cleavage of SiHCl3* into SiCl3* + H* on a tetragonal WSi2(112) slab terminated by Si and pre-covered by 9.6 CO per nm², 1.24 nm² cell; optB88-vdW//rev-vdW-DF2 (remark: the same calculation in rev-vdW-DF2 missed its lab check on clean surfaces' barriers; the surface itself rearranges; the layer rearranges into a lower form than its reference; the layer has a lower arrangement that the search missed; the barrier may be far too high, as the path may not begin at the reactant's lowest pose; the saddle has no imaginary mode on a rigid slab; a structure isn't fully relaxed; counts from the reactant's rearranged layer; the top may be too high, as its layer is in a higher form than the reactant's; the search may have missed a lower arrangement of the layer; may include a further rebuilding of the surface; the layer is metastable; the saddle is mainly another motion than the bond's breaking); barrier height from the adsorbed reactant to the transition state: 1.69 eV
C2H5 abstraction from adsorbed Al(C2H5)2(Cp), giving Al(C2H5)(Cp)* + C2H5*, on Al/Sc-terminated Al3Sc(111); rev-vdW-DF2 (remark: this method missed its lab check; an adsorbate's ring lies on the surface, and has nearly left its metal); barrier height from the adsorbed reactant to the transition state: 0.44 eV
reaction Ti(N(CH3)2)2Cl2* → Ti(CH3NCH2)(N(CH3)2)Cl2* + H* on Al-terminated γ-TiAl(110) precovered with 7.3 Cl per nm², 1.37 nm² cell; r²SCAN+rVV10//rev-vdW-DF2 (remark: the same calculation in rev-vdW-DF2 missed its lab check on clean surfaces' barriers; the surface itself rearranges; the layer rearranges into a lower form than its reference; the layer has a lower arrangement that the search missed; the barrier may be too high, as the path starts above the reactants' lowest state; counts from the reactant's rearranged layer; the top may be too high, as its layer is in a higher form than the reactant's; the search may have missed a lower arrangement of the layer; may include a further rebuilding of the surface; the layer is metastable; the barrier may be too low, as DFT didn't follow the whole path; the slab's lower magnetic state isn't used); barrier height from the adsorbed reactant to the transition state: 0.83 eV
surface reaction Al(CH3)2Cl* → Al(CH3)2* + Cl* over θ-CuAl2(101) (Al/Cu termination); optB88-vdW//rev-vdW-DF2 (remark: the same calculation in rev-vdW-DF2 missed its lab check; the top lies below the separated reactants or products); barrier height from the adsorbed reactant to the transition state: 0.06 eV; ETS − E(gas-phase reactant): -1.24 eV